DFT results

formula & space group & functional & calculated smallest valence-to-conduction band separation at the same k-point [eV] & expt. \\
\hline
Bi2O3 & C2/m, #12 & DFT-HSE06 & 3.27 & Bi2O3 (β, tetragonal, P-421c): band gap 2.58 eV \\